Q: What does r2SCAN ΔSCF on r2SCAN+rVV10 geometries give for a C atom (bonded to 3 H and N; one of 8 alike) of intact adsorbed Hf(NMe2)4 on bare 4H-SiC(11-20) (coverage 0.93 per nm²) (remark: not checked against measurements; partly dissociated, with a bond stretched by over 18%)?
A: The C 1s core-level shift (CLS) vs. C bonded to 3 H and N in gas-phase TDMAH, averaged over 8 such atoms is 0.62 eV, the initial-state component of the C 1s core-level shift (CLS) with respect to C bonded to 3 H and N in the free Hf(NMe2)4 molecule, averaged over the 8 such atoms is 2.09 eV and the ΔBE_final(C 1s) vs. gas-phase TDMAHf, C with 3 H and N neighbours, mean over 8 such atoms is -1.47 eV.

Task: estimate the DFT (r2SCAN) result for an O atom (bonded to 4 Zn; 2.95 Å from the defect) at interstitial H (charge +1; as a hydroxyl; nearest metals Zn at 2.3 Å, Zn at 2.5 Å, Zn at 2.5 Å, Zn at 2.6 Å and Zn at 2.7 Å) in amorphous Ga-Zn oxide (Ga:Zn = 1:5) (remark: not checked against measurements; a learned potential made the glass; without the cell's charged background, about 0.2 eV higher per unit of positive charge; with the core hole its sign may differ).
Answer: initial-state O 1s core-level binding energy shift relative to the O average in the defect-free film 0.77 eV and initial-state chemical shift of the O 1s XPS binding energy from the same atom's defect-free value 0.20 eV

Task: estimate the LAK on r2SCAN geometries result for a Zn atom (bonded to 4 O; 3.94 Å from the defect) at an O vacancy holding two H (charge 0; as two H on metals; the missing O was bonded to 2 In and 1 Zn; nearest metals Zn at 1.8 Å, In at 1.9 Å, In at 2.4 Å, In at 3.1 Å and Zn at 3.6 Å) in amorphous InZnO_x (In/Zn = 1/2) (remark: such values missed their lab check; a learned potential made the glass; the sign means little, as η is near 1).
Answer: ⁶⁷Zn NQCC (C_Q) -25.4 MHz

Q: What does rev-vdW-DF2 give for the reaction Si2H6* → 2 SiH3* on Si-terminated Mo3Si(110) precovered with 5.9 I per nm² (1.35 nm² cell) (remark: this method missed its lab check on clean surfaces' barriers; it may split as it lands; the layer rearranges into a higher form than its reference, and a lower one may exist)?
A: The activation energy (Ea) relative to the adsorbed reactant state is 1.73 eV.

Task: estimate the result of a mean-field microkinetic model on optB88-vdW//rev-vdW-DF2 (worse than guessing on published processes) for thermal atomic layer deposition of Rh on Rh(111) using (MeCp)Rh(chd) followed by O3 (doses: 10 Pa for 2 s then 100 Pa for 10 s, with 5 s purges, chd: 1,3-cyclohexadiene) (remark: this model missed its lab check; the model has no sink for the precursor's carbon, so any that stays limits growth; no sign that the precursor is stable).
Answer: maximum deposition temperature within the ALD window, scanned from 50 to 400 °C 400 °C

Q: What does G0W0@ωB97X-D3(BJ)//ωB97X-D3(BJ) give for gaseous SbHMe2 (name: hydridodimethylantimony) (remark: not checked against measurements)?
A: The binding energy of occupied level 2 counted down from the HOMO, degenerate levels counted once is 10.8 eV, the binding energy of occupied level 3 counted down from the HOMO, degenerate levels counted once is 11.3 eV, the binding energy of occupied level 4 counted down from the HOMO, degenerate levels counted once is 14.1 eV, the binding energy of occupied level 5 counted down from the HOMO, degenerate levels counted once is 14.6 eV, the binding energy of occupied level 6 counted down from the HOMO, degenerate levels counted once is 17.1 eV and the binding energy of occupied level 7 counted down from the HOMO, degenerate levels counted once is 22.2 eV.

Q: What does PBEsol ΔSCF on r2SCAN+rVV10 geometries give for a surface O atom (bonded to H and 2 La; 0.2 Å above the adsorbate-free surface's top heavy atom) beside reacted F2 (split into 2 × F (on La)) on hydroxyl-terminated hexagonal La2O3(0001) with a surface OH density of 10.0 nm⁻² (adsorption density 0.83 nm⁻²) (remark: its lab check passed, but had no case like this; one of several forms of this termination; the surface is metastable, as it has a lower form; other products may be lower; a little less sure, as it converged slowly)?
A: The O 1s core-level binding energy (CLBE, from the surface's pre-adsorption vacuum level, aligned to one measured peak) is 534.31 eV.

Q: What does r2SCAN+rVV10 give for a free-standing (101) film of 12 cation layers cut from polar orthorhombic (Pca21) Hf0.5Zr0.5O2 (polar axis c, Hf and Zr in alternate planes, 1×2 cell, with 1 × (O²⁻ added on the positive face and O²⁻ taken off on the negative face) per 74 Å² cell) (remark: not checked against measurements)?
A: The cation interlayer relaxation Δd_8,9 vs. bulk (counted from the P+ surface) is 0.4 %.

Q: What does harmonic transition-state theory on r2SCAN+rVV10//rev-vdW-DF2 give for the reaction Co(acac)2* → Co(CH3C(O)CHC(CH2)O)(acac)* + H* on Si-terminated CoSi2(111) precovered with 16.1 Si per nm² (1.49 nm² cell, acac: acetylacetonate) (remark: the same calculation in rev-vdW-DF2 missed its lab check on clean surfaces' barriers; may be too fast, as any rise to the separated fragments isn't counted; may be bound too weakly, as this method favours another spin)?
A: The log10 of the rate constant of the forward reaction in s⁻¹ at 200 °C is 2.4, the log10 of the rate constant of the forward reaction in s⁻¹ at 300 °C is 4.0, the log10 of the rate constant of the forward reaction in s⁻¹ at 400 °C is 5.2 and the common logarithm of the reaction probability per molecule striking the surface from the gas at 300 °C is 0.0.

Q: What does r2SCAN+rVV10 give for a gain peak (mostly the Si-H stretch of SiH2 bonded to two O; the lower in wavenumber of 2 such) in the infrared difference spectrum (after less before, reacting groups only, field normal to the surface, 20 cm-1 line width) of the step O-H* + O-SiH2(NEt2)* → (O)2SiH2* + HNEt2 (earlier: SiH2(NEt2)2 binds at O-H and loses NEt2 as HNEt2) on OH-terminated amorphous InGaZnO4 (6.9 OH nm⁻²) (simulation cell of 1.2 nm²) (remark: not checked against measurements; one small patch, and a learned potential made the glass; the product may have lower forms)?
A: The increase in infrared intensity per cell (equivalent single line of the same height) is 9.3 km/mol.

Task: estimate the r2SCAN-D4//ωB97X-D3(BJ) result for the reactant complex of the gas-phase abstraction MoHCp(CO)3 + O → MoCp(CO)3 + OH (in the S = 1 spin state) (remark: not checked against measurements).
Answer: ΔH(298 K) relative to separated reactants -161.7 kJ mol⁻¹

Task: estimate the DFT (LDA) result for a bilayer of GaSe-type GaInS2 (S-In-Ga-S from the bottom) on GaSe in AbbA AbbA stacking (sites labeled bottom to top, uppercase for anions and lowercase for cations, strained to the same lattice parameter) (remark: not checked against measurements).
Answer: ΔE vs. AbbA BccB stacking 57.38 meV per unit cell, van der Waals gap (distance between facing atomic planes) 3.703 Å and dipole potential step (upper vacuum relative to lower vacuum) 298.4 mV